Computed values

compound	space group	system	functional	remark	result
W2NiB2	Immm	boron-site carbon (CB), 1/14 substitution	DFT-HSE06	doubtful: it includes the strain energy of another functional's geometry	substitutional energy 2.3 eV
ScHf3N2	P-3m1	neutral nitrogen-site vacancy (VN) (next to 4 Hf and 2 Sc), 36-atom supercell, referenced to the pure elements	DFT-PBEsol	-	defect formation enthalpy ΔH_f 4.1 eV
(010) Sr2HfTe4 surface	Pbam	13.1-Å-thick slab	DFT-HSE06	-	electron affinity χ 3.4 eV
VB3	C2/m	boron-site carbon (C_B) (4-fold site), 1/18 substitution	DFT-PBEsol	-	density of electronic states g(E) within roughly 0.4 eV on either side of the Fermi level 0.160 states/eV per atom
Cd3Zn2S2Se3	R3m	(11-20) surface, 6.1 Å film	DFT-HSE06	-	electron affinity χ 3.7 eV
CoNiInSb	P21	-	DFT-PBEsol	-	incompressibility 134 GPa
NbWV2S8	P3m1	niobium-site tantalum (Ta_Nb), 1/4 substitution	DFT-r2SCAN	-	density of electronic states g(E) within roughly 0.4 eV on either side of the Fermi level 0.254 states/eV per atom; spin polarization P close to the Fermi level -39.20 %; net μ_spin per cell 10.64 μ_B; maximum local spin moment 0.973 μ_B
Pt2NiCu3	C2/m	platinum-site iron (FePt), 1/12 substitution	WC	doubtful: it includes the strain energy of another functional's geometry	substitutional energy 0.4 eV
(100) BaCoNiP2 surface	I-4m2	3.8-Å-thick slab	DFT-r2SCAN	-	calculated E_g 0.0 eV
Y3Co2Zn	P4/mmm	-	DFT-PBEsol	-	V/N 19 Å³ per atom
(11-20) RhCo2Ni surface	P3m1	7.7-Å-thick slab	DFT-r2SCAN	-	total magnetic moment per atom 1.3 μ_B/atom
(11-20) CoCu2Al3 surface	P3m1	6.8-Å-thick slab	DFT-r2SCAN	-	total magnetic moment per atom 0.2 μ_B/atom
Rh2CoNi5Ag4	P1	-	DFT-PBEsol	-	V/N 13 Å³ per atom
LaMnRuP2	I-4m2	neutral P interstitial, 25-atom cell	DFT-r2SCAN	-	greatest distance moved by any host atom 0.546 Å
(110) Sc2RuIr surface	Fm-3m	6.7-Å-thick slab	DFT (LDA)	doubtful: it includes the strain energy of another functional's geometry	surface energy γ 2.4 J/m²
Ca3NTe	R-3m	-	DFT-PBEsol	-	density of electronic states g(E) within roughly 0.4 eV on either side of the Fermi level 0.424 states/eV per atom